- Cd2HfSiO6 (space group Cm): PBEsol (remark: doubtful) hole mass (harmonic mean over directions) 2.124 m_e
- YInGa4Al2N8 (space group Cm): PBE (remark: doubtful) hole mass (harmonic mean over directions) 1.924 m_e
- Na2PtH4 (space group I4/mmm): PW91 (remark: doubtful) hole mass (harmonic mean over directions) 2.515 m_e
- KNa3Te2O6 (space group P-3): PBEsol hole mass (harmonic mean over directions) 1.675 m_e, highest zone-centre vibration of the computed cell 728.5 cm⁻¹
- HfTiS4 (space group C2/c), sheet, 2 layers: PBE+D3(BJ) hole mass (harmonic mean over directions) 0.199 m_e
- CuCd2ScS4 (space group I-42m): PBE hole mass (harmonic mean over directions) 2.082 m_e
- yttrium orthoaluminate (space group P3m1): PBEsol hole mass (harmonic mean over directions) 1.280 m_e
- SnSi3SSe7 (space group P1): r2SCAN+D3(BJ) hole mass (harmonic mean over directions) 1.203 m_e